DFT results

Task: estimate the optB88-vdW//rev-vdW-DF2 result for the reaction TiCpCl3* → TiCl3* + (Cp)* on Al-terminated γ-TiAl(110) (remark: the same calculation in rev-vdW-DF2 missed its lab check; DFT didn't follow the whole path; the saddle is mainly another motion than the bond's breaking).
Answer: energy barrier for the surface reaction from the adsorbed initial state 1.12 eV and transition-state energy relative to the gas-phase reactant 0.04 eV

Q: What does PBEsol give for tetragonal (P42/nmc) Hf0.5Zr0.5O2 co-doped with Y on 6.25% and Ge on 3.12% of the cation sites, with compensating vacancies on 1.56% of the O sites (σ = 0, single SQS configuration, Zr15Hf14Y2GeO63) (remark: not checked against measurements)?
A: The short lattice constant of the pseudocubic cell is 5.077 Å, the intermediate axis length of the pseudocubic unit cell is 5.077 Å and the long-axis lattice parameter of the pseudocubic cell is 5.142 Å.

Task: estimate the r2SCAN + Landauer transport result for the symmetric [1-10] tilt boundary Σ19 (116) with Cl solute in its core in body-centred cubic Mo (interstitial, 3.27 solute atoms/nm²) (remark: this method missed its lab check on pure metals' clean boundaries; the solute changed the boundary's structure; may not be converged).
Answer: solute-induced increase in specific grain boundary resistance 0.494 fΩ m², specific resistance 1.34 fΩ m², mean electron reflection probability 62.5 % and area-normalized Landauer conductance 0.4646 ×10¹⁵ S/m²

Task: estimate the RPBE//r2SCAN+rVV10 result for the etch step (*O)3Si(CH3) + HF(g) → (*O)3SiF + CH4(g) (HF replacing CH3) on α-cristobalite SiO2(101) with 4.9 single silanols per nm² (1.63 nm² cell) (remark: r2SCAN+rVV10 missed its lab check on barriers).
Answer: energy barrier from the adsorbed reactants to the transition state 2.18 eV, saddle-point energy relative to the separated-reactant asymptote 1.88 eV and reverse barrier from the adsorbed products 3.25 eV

Q: What does rev-vdW-DF2//r2SCAN+rVV10 give for the reaction H(g) + Br* → HBr(g) (abstraction by a radical) at a surface Si atom on bromine-terminated Si(111) surface (A = 1.15 nm² per surface cell) (remark: r2SCAN+rVV10 missed its lab check on barriers)?
A: The overall energy barrier including desorption (largest rise from any state to a later one) is 0.30 eV.

Task: estimate the optB88-vdW//rev-vdW-DF2 result for SiH3 adsorbed on Ni-terminated δ-Ni2Si(100) (axes b < a < c) (remark: the same calculation in rev-vdW-DF2 missed its lab check).
Answer: formation energy with SiH4(g) and H2(g) as reference states -1.64 eV

Task: estimate the PBEsol + Landauer transport result for Al substituting for Ru at the Σ7 (321)[-111] symmetric tilt grain boundary in CsCl-type RuAl (3.0 solute atoms per nm²) (remark: the same calculation in r2SCAN missed its lab check on pure metals' clean boundaries; may not be converged).
Answer: solute-induced increase in specific grain boundary resistance 0.34 fΩ m², specific resistance 1.41 fΩ m², mean electron reflection probability 65.9 % and area-normalized Landauer conductance 0.4666 ×10¹⁵ S/m²

Task: estimate the ωB97X-D3(BJ) result for the saddle point for the gas-phase MoOCl3 + NH3 → Mo(NH2)(OH)Cl3 addition (along the doublet reaction coordinate).
Answer: imaginary frequency magnitude 1469 cm⁻¹, length of the extra molybdenum-hydrogen bond connecting the two reaction partners 1.98 Å, Mo–H Mayer BO (additional inter-reactant bond) 0.12, q_Hirshfeld (first reactant fragment) -0.03 e and integrated spin density on the atoms of reactant 1 0.98

Q: What does PBE0-D3(BJ)//ωB97X-D3(BJ) give for e + CuF(OH) → OH + CuF+ + 2e (dissociative ionization, gas phase) (remark: not checked against measurements)?
A: The thermodynamic threshold (T = 0 K) is 13.19 eV.

Q: What does r2SCAN-D4//ωB97X-D3(BJ) give for dissociative electron attachment to gas-phase MoHCl2 yielding MoCl2⁻ + H (remark: not checked against measurements)?
A: The thermodynamic threshold (T = 0 K) is 0.15 eV.

Q: What does r2SCAN-D4//ωB97X-D3(BJ) give for the gas-phase dissociative ionization e⁻ + BCl2(NEtMe) → BCl(NEtMe) + Cl⁺ + 2 e⁻ (remark: not checked against measurements)?
A: The thermodynamic threshold (T = 0 K) is 18.03 eV.

Q: What does r2SCAN with spin–orbit coupling give for CaGaGe (P63/mmc) (r2SCAN structure)?
A: The Sharvin conductance per unit area through the (0001) plane is 0.221 ×10¹⁵ S/m², the Sharvin conductance per unit area through the (10-10) plane is 0.129 ×10¹⁵ S/m², the Sharvin conductance per unit area through the (11-20) plane is 0.125 ×10¹⁵ S/m² and the Sharvin conductance per unit area through the (10-11) plane is 0.137 ×10¹⁵ S/m².

Task: estimate the PBEsol ΔSCF on r2SCAN+rVV10 geometries result for a C atom (bonded to H, O and 2 C; one of 4 alike) of intact adsorbed Ti(OiPr)4 on β-Si3N4(0001) surface with 6.0 NH2 and 6.0 NH groups per nm² (θ = 0.67 nm⁻²) (remark: not checked against measurements).
Answer: core-level C 1s binding-energy shift (relative to C bonded to H, O and 2 C in gaseous Ti(OiPr)4) -1.19 eV

Task: estimate the r2SCAN result for a Ga atom (neighbours O at 1.82, 1.85 and 1.86 Å; H at 1.60 Å; nearest metal Zn at 3.10 Å; 1.6 Å from the defect) at an O vacancy holding one H (charge +1; as H on metal; the missing O was bonded to 2 Ga and 2 Zn; nearest metals Ga at 1.9 Å, Zn at 2.0 Å, Zn at 2.3 Å, Ga at 2.4 Å and Ga at 3.2 Å) in amorphous Ga-Zn oxide (Ga:Zn = 5:1) (remark: such values missed their lab check; a learned potential made the glass).
Answer: NQCC C_Q for Ga-71 -17.2 MHz and asymmetry parameter of the nuclear quadrupole interaction 0.69

Q: What does r2SCAN ΔSCF give for a defect pair of silicon at the hafnium position and tin at the hafnium position in baddeleyite-type HfO2 (charge 0, atom: Si with 4 O at 1.65 to 1.69 Å, part of the defect) (remark: such values missed their lab check; the frozen core may make Si's shifts 10 to 20% too large)?
A: The Si 2p core-level shift with respect to Si_Hf in the 0 charge state is -0.12 eV, the initial-state component of the Si 2p XPS chemical shift, referenced to silicon substituting for hafnium in the 0 charge state is -0.14 eV and the final-state relaxation contribution to the Si 2p BE shift (reference: Si on the Hf sublattice at charge 0) is 0.02 eV.

Task: estimate the optB88-vdW//rev-vdW-DF2 result for the RuCl2(CO)3 + Si → RuCl(CO)3 + SiCl reaction with all species adsorbed on Ru(0001) (remark: this method puts whole depositions too far uphill).
Answer: reaction energy relative to isolated adsorbed species, without coadsorbate interactions -0.48 eV